With scalar-relativistic ωB97M-V, we obtain for an isolated neutral Fe–Cd atom pair (lowest electronic state found, relative to the separated-atom limit) (remark: not checked against measurements) a potential energy of interaction with the atoms 0.3 Å apart of 7983.9 eV, a potential energy of interaction with the atoms 0.35 Å apart of 5370.3 eV, a potential energy of interaction with the atoms 0.4 Å apart of 3740.5 eV, a potential energy of interaction with the atoms 0.45 Å apart of 2694.3 eV, a potential energy of interaction with the atoms 0.5 Å apart of 1982.3 eV and a potential energy of interaction with the atoms 0.6 Å apart of 1052.7 eV. With rev-vdW-DF2//r2SCAN+rVV10, we obtain for the reaction O-H* + RuCpEt(CO)2 → O-RuEt(CO)2* + CpH (RuCpEt(CO)2 = dicarbonyl(cyclopentadienyl)(ethyl)ruthenium) on a-SiO₂ with a surface OH coverage of 4.1 per nm² (simulation cell cross-section 1.45 nm²) (remark: not checked against measurements; one patch of a glass that a learned potential made; the reference surface relaxed to a lower form; the slab has a lower form) an adsorbed-product state energy with respect to the isolated reactants of 0.20 eV, an E(separated products) − E(separated reactants) of 1.02 eV, a reaction energy from the separated reactants to the separated products, with the surface annealed of 0.84 eV and an E_des of the gaseous product of 0.82 eV.